Calculated properties

Q: What does r²SCAN give for a film with its surfaces parallel to the (100) planes of Ti-Co-Pt-Ga compound TiCoPtGa (≈10 Å thick, Ga → Al substitution at the outermost Ga sites)?
A: The work function Φ is 4.35 eV.